First-principles data

WC run on LiSr2BiO (lithium strontium bismuth oxide) (P4/mmm, tetragonal) finished: calculated bandgap = 0.0 eV